{"formula": "PhSH adsorbed on Ru(0001), with a quarter layer of O in hcp hollows (2×2)", "case": "coverage 0.99 per nm², intact", "xc": "vdW-DF2", "remark": "not checked against measurements; at best metastable, as a reacted form is lower in r2SCAN+rVV10", "binding energy to the surface (negative if bound) [eV]": -1.17}
{"formula": "HNMe2 adsorbed on fluorinated monoclinic HfO2(-111), with 18.3 F per nm²", "case": "coverage 0.76 per nm², intact", "xc": "RPA+rSE@PBEsol//r2SCAN+rVV10", "remark": "not checked against measurements; the surface is metastable, as it has a lower form; a bond of the surface opens", "binding energy to the surface (negative if bound) [eV]": -1.46}
{"formula": "SiH3F adsorbed on the (111) facet of NiSi2 with Si as the terminating layer", "xc": "RPBE//rev-vdW-DF2", "remark": "the same calculation in rev-vdW-DF2 missed its lab check", "ΔE_ads (negative for stable adsorption) [eV]": 0.10, "formation energy w.r.t. HF(g) + SiH4(g) + H2(g) [eV]": -0.88}
{"formula": "HCl(ads) on clean Re(0001)", "case": "coverage 0.95 per nm², intact", "xc": "rev-vdW-DF2", "remark": "the same calculation in r2SCAN+rVV10 missed its lab check; at best metastable, as a reacted form is lower in r2SCAN+rVV10", "binding energy to the surface (negative if bound) [eV]": -0.32}
{"formula": "SnMe4 adsorbed on α-cristobalite SiO2(101) with 4.9 single silanols per nm²", "case": "coverage 0.61 per nm², intact", "xc": "rev-vdW-DF2//r2SCAN+rVV10", "remark": "the same calculation in r2SCAN+rVV10 missed its lab check", "binding energy to the surface (negative if bound) [eV]": -0.41}
{"formula": "SiHF3 adsorbed on Si/Ti-terminated C54-TiSi2(131) (axes a < b < c)", "xc": "optB88-vdW//rev-vdW-DF2", "remark": "the same calculation in rev-vdW-DF2 missed its lab check; some starts fell apart, so it may be short-lived", "ΔE_ads (negative for stable adsorption) [eV]": -1.32, "formation energy w.r.t. HF(g) + SiH4(g) + H2(g) [eV]": -5.39}
{"formula": "H2O on 2×1-reconstructed Si0.5Ge0.5(100) with both atoms of each dimer capped by one Cl", "case": "coverage 0.82 per nm², intact", "xc": "HSE06-D3//r2SCAN+rVV10", "remark": "not checked against measurements; one random arrangement of the alloy", "binding energy to the surface (negative if bound) [eV]": -0.45}
{"formula": "atomic Cl on H/Si(100)-(2×1) with a single H bonded to every dimer atom", "case": "coverage 0.85 per nm²", "xc": "HSE06-D3//r2SCAN+rVV10", "remark": "not checked against measurements; a bond of the surface opens", "binding energy to the surface (negative if bound) [eV]": -2.04, "energy of adsorption from half an isolated Cl2 molecule [eV]": -0.73}
{"formula": "AlH(CH3)I on Al-terminated θ-CuAl2(001)", "xc": "optB88-vdW//rev-vdW-DF2", "remark": "the same calculation in rev-vdW-DF2 missed its lab check", "ΔE_ads (negative for stable adsorption) [eV]": -1.91, "formation energy taking Al(s), CH4(g), HI(g) and H2(g) as the reference states [eV]": -2.00}
{"formula": "HexSH adsorbed on bare Cu2O(111)", "case": "coverage 0.81 per nm², intact", "xc": "r2SCAN+rVV10 in VASP", "remark": "not checked against measurements", "binding energy to the surface (negative if bound) [eV]": -2.15}
{"formula": "SiH2Br2 adsorbed on Mo(110)", "xc": "RPBE//rev-vdW-DF2", "remark": "the same calculation in rev-vdW-DF2 missed its lab check; some starts fell apart, so it may be short-lived", "ΔE_ads (negative for stable adsorption) [eV]": -1.64, "formation energy w.r.t. HBr(g) + SiH4(g) + H2(g) [eV]": -3.03}
{"formula": "WF6 on hydroxylated monoclinic ZrO2(-111) with 4.5 bridging OH per nm²", "case": "coverage 0.75 per nm², intact", "xc": "r2SCAN+rVV10", "remark": "not checked against measurements; a bond of the surface opens", "binding energy to the surface (negative if bound) [eV]": -2.86}